DFT results

| crystal | symmetry | functional | result |
|---|---|---|---|
| Tl3Sc2SbS6 | C2/m | r²SCAN shifted to the HSE06 gap | refractive index at 589 nm (at 36° from a) 3.56; refractive index at 589 nm (at 19° from c) 3.73; refractive index at 589 nm (along b) 3.90 |
| Ba4FeOs2O12 | R-3m | DFT (r2SCAN) | volume 13.6 Å³/atom |
| Ti12CoGa3 | Pmm2 | DFT (r2SCAN) | electrons per atom (filled shells, Ti 3d) 3.0; band centre from the Fermi level (filled shells, Ti 3d) -1.32 eV; electrons per atom (filled shells, Co 3d) 7.7; band centre from the Fermi level (filled shells, Co 3d) -2.16 eV; electrons per atom (filled shells, Ga 4s) 1.2; band centre from the Fermi level (filled shells, Ga 4s) -7.01 eV |
| Rh3PdSn2 | Cmmm | DFT (r2SCAN) | states at the Fermi level 0.58 per eV per atom |
| SrCoN | Pnma | DFT (r2SCAN) | magnetisation 0.38 T; spin polarisation at Fermi level -55 % |
| Sc5RhCu4 | P4/mmm | DFT (r2SCAN) | absorption of a small sphere in water (400 to 700 nm) 25 μm²/μm³; absorption of a small sphere in water (700 to 1350 nm) 8.2 μm²/μm³ |
| Ti2W5 | R-3m | DFT (r2SCAN) | elastic constant (C11) 363 GPa; elastic constant (C12) 196 GPa; elastic constant (C13) 178 GPa; elastic constant (C33) 407 GPa; elastic constant (C44) 94.1 GPa; elastic constant (C14) -12.2 GPa |
| Sc2Ru5AlSi2 | P4/mbm | DFT (r2SCAN) | shear modulus 94.8 GPa; Young's modulus 245 GPa; Poisson ratio 0.29; density 7.63 g/cm³; hydrostatic bulk modulus 197 GPa; universal anisotropy index 0.22 |
| YCoGe2 | Immm | DFT (r2SCAN) | colour CIELAB (L*) 73; colour CIELAB (a*) -1; colour CIELAB (b*) 1; colour CIELAB (C*) 1 |
| Fe5Rh4Ir | P4/mmm | r²SCAN + spin-orbit coupling | magnetic anisotropy constant 0.44 MJ/m³; magnetic anisotropy energy 0.073 meV per magnetic atom; magnetic anisotropy field 0.57 T; magnetic hardness parameter 0.39; bound on the energy product 612 kJ/m³; spin magnetisation 1.92 T |
| FrCaBr3 | Pm-3m | r²SCAN+rVV10 | mean Bader charge (Fr) 0.87 e; mean Bader charge (Ca) 1.55 e; mean Bader charge (Br) -0.81 e |
| TlTiF5 | Imma | hybrid DFT (HSE06) | calculated least direct gap 4.25 eV; calculated band gap with spin-orbit coupling 4.21 eV; calculated least direct gap with spin-orbit coupling 4.25 eV |
| C14H11ErN2O11 | P-1 | r²SCAN+rVV10 | hole mass (at 16° from the normal to the ac plane) 28 m_e; hole mass (at 13° from the normal to the bc plane) 39 m_e |
| InV2O6 | P-1 | r²SCAN+U | elastic constant (C11) 224 GPa; elastic constant (C12) 92.2 GPa; elastic constant (C13) 116 GPa; elastic constant (C22) 194 GPa; elastic constant (C23) 99.5 GPa; elastic constant (C33) 291 GPa |
| Ca5Ge2Sb2 | Cmce | r²SCAN+rVV10 | electrons per atom (filled shells, Ge 4s) 1.6; band centre from the Fermi level (filled shells, Ge 4s) -7.98 eV; electrons per atom (filled shells, Ge 4p) 3.7; band centre from the Fermi level (filled shells, Ge 4p) -1.81 eV; electrons per atom (filled shells, Sb 5s) 1.8; band centre from the Fermi level (filled shells, Sb 5s) -8.55 eV |
| Sr4V3O10 | Immm | r²SCAN+U | largest spin moment within a sphere 1.01 μB |